Formula, Space group, Case, Functional, Remark, Result
gas-phase reaction Zr(NMe2)2(OH)2 → Zr(NMe2)(OH)2 + NMe2, -, -, a collision-limit estimate on CCSD(T)//PBE0-D3(BJ), not checked against measurements, log10 of an upper bound on the high-pressure rate constant in s⁻¹ at 200 °C -20.8; log10 of an upper bound on the high-pressure rate constant in s⁻¹ at 300 °C -13.9; log10 of an upper bound on the high-pressure rate constant in s⁻¹ at 400 °C -9.1
Mo in place of one Si atom 4.1 Å below the Si-terminated NbSi2(10-12) surface, -, -, r2SCAN+rVV10 on rescaled rev-vdW-DF2 geometries, the same calculation in rev-vdW-DF2 missed its lab check on pure metals, E_f(Mo_Si) with respect to solid Mo and Si 2.31 eV
amorphous In-Ga-Zn oxide (In:Ga:Zn = 1:1:2), -, "O atom (bonded to 2 In and 1 Ga; 2.77 Å from the defect) at interstitial H (charge -1; as a hydroxyl; nearest metals Zn at 2.3 Å, In at 2.5 Å, In at 2.8 Å, Zn at 2.8 Å and Ga at 3.1 Å)", r²SCAN, "such values missed their lab check; a learned potential made the glass; it may ionize in a larger cell; metals trap two of the electrons, and in HSE06 such forms are almost never as stable as charge +1; includes a lasting rearrangement of the glass", electric quadrupole coupling constant C_Q of the O-17 nucleus 4.32 MHz; η_Q 0.57
the aqueous cleavage of the Si-O bond of Si(OH)2F-OSi(OH)3 (a cluster model of SiO2) by OH⁻, -, "no further explicit waters, etchant at 1 mol/L, associative path", ωB97M-V/SMD//B3LYP-D4, "this method missed its lab check; with so few waters the separated reactants lie too high, so the etchant seems too reactive", "Gibbs free energy of activation ΔG‡ at 25 °C for the greatest climb from the reactants or any previously reached minimum 38.5 kJ/mol; log₁₀(k_TST/s⁻¹) per bond (25 °C, [etchant] = 1 M) 6.0"
gaseous Nb(O)Me2⁻, -, "triplet, anion of: dimethyloxoniobium", ωB97M-V//ωB97X-D3(BJ), a ground state's spin is unsure, ΔE_elec(singlet − triplet) 0.03 eV
[HfCl₃(OH)₃]²⁻(aq), -, "oct., spin mult. 1", ωB97M-V/SMD//B3LYP-D4 with no outer waters, -, Hf partial atomic charge (IAO) 1.42 e; IAO atomic charge averaged over the Cl ligands -0.63 e; IAO charge per coordinated OH group (avg.) -0.51 e; highest IAO charge on any H atom 0.385 e
α-cristobalite SiO2(101) with 4.9 single silanols per nm², -, "reaction O-SiMe3* + H → O-SiMe2* + CH4 (ligand's removal by a hydrogen atom; following O-H* + SiMe3(NMe2) → O-SiMe3* + HNMe2; the grafted Si is bonded to one O of the surface), 1.63 nm² cell", rev-vdW-DF2//r2SCAN+rVV10, not checked against measurements, "E_ads of the unreacted molecule (negative = bound) -0.02 eV; reaction energy ΔE, separated reactants → separated products -0.75 eV; reaction energy ΔE, separated reactants → adsorbed products (before desorption) -0.90 eV; desorption energy of the gaseous product 0.15 eV"
dissociation of adsorbed MoOF₃ into adsorbed MoOF₂ and F on Mo(321), -, -, rev-vdW-DF2, this method puts whole depositions too far uphill, ΔE_rxn (species adsorbed separately) -0.75 eV
Si(111) whose top-layer Si atoms each carry one F, -, "etch step (*Si)3SiF + H(g) → (*Si)2SiHF + *Si• (H• breaking the Si-Si back bond), cell area 1.15 nm²", r2SCAN+rVV10, the saddle may be that of another motion, "r(Si-H) at the TS, bond formed 3.43 Å; Si···Si separation in the transition state, a bond that is broken 2.34 Å; ω_imag at the TS, lower bound on its absolute value 98 cm⁻¹"
"aqueous Zr(OH)₂F-OZr(OH)₃ + HF + H₃O⁺ reaction (Zr–O cleavage, ZrO₂ cluster model)", -, "via initial addition of the incoming ligand to the metal, 1 M etchant as a preformed complex, 3 added explicit waters", PBE0-D3(BJ)/SMD//B3LYP-D4, "this method missed its lab check; includes the metal's uptake of water; the metal may hold too few waters; forms with a further bridge, which can be much lower, were left out", "G_rel of the reactant complex (RC) at 25 °C, with the infinitely separated reactants set to zero -86.2 kJ/mol; activation free energy from the separated reactants to the first transition state (Zr–F bond formation) at 25 °C -69.4 kJ/mol; Gibbs free energy of the first intermediate (bond intact, new non-water ligand on the metal) relative to the separated reactants at 25 °C -135.0 kJ/mol; G(TS2, 2 H transfers) − G(separated reactants) at 25 °C -95.4 kJ/mol; free energy of intermediate 2, with the bond unbroken and a new non-aqua ligand on the metal centre, relative to the isolated reactants at 25 °C -145.8 kJ/mol; Gibbs energy ΔG at 25 °C of the third intermediate referenced to the separated reactants (uncleaved bond, new ligand other than water at the metal centre) -94.3 kJ/mol"
non-crystalline InGaZnO₄ formed by cooling at 3 kelvin per picosecond, -, "O atom (bonded to 2 In and 2 Zn; 3.82 Å from the defect) at an O vacancy (charge +2; the missing O was bonded to 3 In; nearest metals In at 1.9 Å, In at 2.3 Å, In at 2.3 Å, Ga at 3.0 Å and Ga at 3.5 Å)", HSE06 on r2SCAN geometries, such values missed their lab check; a learned potential made the glass, electric quadrupole coupling constant C_Q of the O-17 nucleus -1.18 MHz
N solute at the (112̄1)[11̄00] symmetrical tilt grain boundary in hcp Ru, -, "lowest-energy site, one solute atom per 0.84 nm²", r²SCAN, -, d_min(N-Ru) at the N solute 1.92 Å; net Bader charge of the N solute -1.07 e; Voronoi polyhedral volume of the N solute atom 8.6 Å3
Ir(111)-(2×2) with 0.25 ML of O in fcc sites, -, "N atom (bonded to 2 C and Hf, and to Ir of the surface; one of 2 alike) of intact adsorbed Hf(NMe2)4, 0.98 nm⁻² coverage", r2SCAN+rVV10, -, bond distance R(N–C) 1.48 Å; bond distance R(N–Hf) 2.38 Å; N–Ir(surf) bond length 2.18 Å; height above the topmost non-hydrogen atom of the adsorbate-free surface 1.1 Å
single gas-phase pair of neutral Ca and Pd atoms, -, most stable electronic state found within the spin-unrestricted approach, scalar-relativistic ωB97M-V, unlike r2SCAN's, N_α − N_β at R = 0.4 Å 2; N_α − N_β at R = 0.45 Å 2
bare W(110), -, "MoCl5 adsorbed on a full inhibitor layer of trimethylamine (bound by NMe3 → C3H8N* + ½ H2; 3.4 per nm²), 1.48 nm² cell, gas at 10 Pa", transition-state theory on rev-vdW-DF2//r2SCAN+rVV10, not checked against measurements; with estimated vibrations, "log10 of the equilibrium fractional coverage by the intact molecule at 400 °C, ignoring reactions 0.0"
amorphous TiO₂ surface bearing 4.1 OH groups per nm², -, "reaction C4H12NSi* + H2O → C4H13NOSi + H* at a full inhibitor layer of bis(dimethylamino)dimethylsilane (bound by SiMe2(NMe2)2 + H* → SiC4H12N* + C2H7N; 2.0 per nm²), supercell area of 1.46 nm²", HSE06-D3(BJ)//r2SCAN+rVV10, r2SCAN+rVV10 missed its lab check on layers' densities and losses; one patch of a glass that a learned potential made, "activation barrier from the adsorbed state 1.13 eV; saddle-point energy relative to the isolated reactants 0.47 eV; energy change of reaction from isolated reactants to adsorbed products -0.25 eV; overall reaction energy, separated reactants to separated products 1.27 eV; desorption energy of the gaseous by-product 1.52 eV"
gas-phase dissociative ionization e⁻ + Sn(OtBu) → Sn⁺ + OtBu + 2 e⁻, -, -, r2SCAN-D4//ωB97X-D3(BJ), not checked against measurements, thermochemical threshold at 0 K 10.42 eV
gas-phase reaction B(NiPr2)3 → B(NHiPr)(NiPr2)2 + propene, -, -, transition-state theory on r2SCAN-D4//PBE0-D3(BJ), not checked against measurements, log10 of the HPL rate constant k∞ in s⁻¹ at 200 °C -17.1; log10 of the HPL rate constant k∞ in s⁻¹ at 300 °C -11.7; log10 of the HPL rate constant k∞ in s⁻¹ at 400 °C -7.8
GaP, -, "aluminum interstitial, at the lowest point of the migration energy curve", HSE, not checked against measurements, "one third of the trace of the isotropic elastic dipole tensor, Tr(P)/3, in the +3 charge state with the Fermi energy at the valence-band edge (positive if the defect expands the lattice) 12.4 eV"
gas-phase formation of Ta(SiHCl₂)Br₄ and HBr from TaBr₅ and SiH₂Cl₂ by silylation, -, -, CCSD(T)//ωB97X-D3(BJ), not checked against measurements, heat of reaction ΔH at 298 K 106.4 kJ/mol
amorphous sp² network of BN, -, one Ne atom, PBE0-D3(BJ) on r2SCAN+rVV10 geometries, not checked against measurements; the glass is a bond-switching model, "activation energy for permeation, from the gas phase to the top of the easiest path through the glass (median of 5 cells) 1.72 eV"
gaseous ZnH(OEt)⁻, -, "doublet, anion of: ethoxohydridozinc", ωB97X-D3(BJ), the ion is at best metastable, zero-point vibrational energy 2.001 eV
metal-ferroelectric-metal stack of (001)-oriented P4mm BaTiO₃ and Rh(001) electrodes at zero bias, -, "16 cation planes thick, ending in TiO2 below and BaO above, fcc Rh strained to fit the film, abrupt single-domain model, polarized toward the top interface, at the interface that the polarization points toward", r2SCAN+rVV10, not checked against measurements, areal density of Ba(film)–Rh(electrode) contacts 31.8 per nm²; length of the shortest contact between barium in the film and rhodium in the electrode 3.15 Å; average contact length d_avg from barium in the film to rhodium in the electrode 3.96 Å
single Al atom on freestanding graphene containing a C monovacancy at 2% biaxial tension, -, -, rev-vdW-DF2 on r2SCAN+rVV10 geometries, not checked against measurements; leaving the opening costs more, penetration barrier through the sheet from the landing site 0.75 eV
epsilon1-Cu₃Ge, -, with lattice parameters ordered a < b, GGA-PBEsol, not checked against measurements, A_FS (sum of spin-up and spin-down) 32.2 Å⁻²; v_F (Fermi-surface average) 9.33 ×10⁵ m/s; density of states at the Fermi level 0.273 states/(eV atom)
"amorphous multicomponent oxide with In, Ga and Zn cations in a mole ratio of 1:1:4", -, "H atom (neighbours Zn at 1.76 Å (which has 4 O), Zn at 1.88 Å (5 O); nearest O at 2.26 and 2.57 Å) at interstitial H (charge 0; as H on metal; nearest metals Zn at 1.8 Å, Zn at 1.9 Å, Zn at 2.9 Å, Zn at 2.9 Å and Ga at 3.2 Å)", LAK on r2SCAN geometries, a learned potential made the glass; this form is never the stable one in HSE06, spin-up minus spin-down s-electron count in the atomic PAW sphere 0.208 electrons
"amorphous multicomponent oxide with In, Ga and Zn cations in a mole ratio of 3:1:1", -, "O atom (bonded to 1 In, 1 Ga and 2 Zn; 2.99 Å from the defect) at an O vacancy holding two H (charge 0; as two H on metals; the missing O was bonded to 3 In; nearest metals In at 2.0 Å, In at 2.2 Å, In at 2.5 Å, Zn at 2.6 Å and In at 3.6 Å)", LAK on r2SCAN geometries, such values missed their lab check; a learned potential made the glass, electric quadrupole coupling constant C_Q of the O-17 nucleus -3.18 MHz
reaction Ta(N(CH3)2)4(NH2)* + H* → Ta(N(CH3)2)3(NH2)* + HN(CH3)2* on N-terminated ε-TaN(10-11), -, -, harmonic transition-state theory on rev-vdW-DF2, this method missed its lab check on barriers; a much lower path may exist, "log₁₀(k_1/s⁻¹), forward step, per site with θ = 1 for each adsorbed reactant, T = 200 °C -16.9; log₁₀(k_1/s⁻¹), forward step, per site with θ = 1 for each adsorbed reactant, T = 300 °C -11.6; log₁₀(k_1/s⁻¹), forward step, per site with θ = 1 for each adsorbed reactant, T = 400 °C -7.9; common logarithm of the rate constant of the back reaction in s⁻¹ per site, at 300 °C and unit coverages -22.6"
VCoB₃, Cmcm, "after r2SCAN structural relaxation, unit cell with c < a < b", LAK + Boltzmann transport with a constant mean free path, not checked against measurements, "Δρ_⊥/ρ_0 (orbital, averaged over three axes, Bλ = 100 T·nm) 0.98 %; Δρ_⊥/ρ_0 (orbital, averaged over three axes, Bλ = 1000 T·nm) 31 %; longitudinal Lorentz-force magnetoresistance Δρ/ρ_0 (three-axis mean, B × mean free path = 100 T nm) 0.42 %; longitudinal Lorentz-force magnetoresistance Δρ/ρ_0 (three-axis mean, B × mean free path = 1000 T nm) 11 %"
CoCp(CO) adsorbed on Co/Si-terminated CoSi2(110), -, -, RPBE//rev-vdW-DF2, the same calculation in rev-vdW-DF2 missed its lab check, "ΔE_form (ref. Co(s), CH₄(g), H₂O(g), H₂(g)) 7.38 eV"
HfO2, Pca21, "Nb on Hf's site, with the pure elements as reservoirs", r2SCAN with HSE06 band edges, not checked against measurements, energy of defect formation with the Fermi level at the gap centre 2.62 eV; favored charge state for the Fermi level at the gap center 1 e
"amorphous multicomponent oxide with In, Ga and Zn cations in a mole ratio of 4:2:3", -, "O atom (bonded to 1 In and 2 Ga; 3.31 Å from the defect) at interstitial H (charge -1; as H on metal; nearest metals In at 1.9 Å, In at 1.9 Å, Ga at 2.8 Å, Ga at 2.9 Å and In at 3.2 Å)", r²SCAN, such values missed their lab check; a learned potential made the glass; usually not the lowest form at this charge, electric quadrupole coupling constant C_Q of the O-17 nucleus 4.24 MHz; η_Q 0.42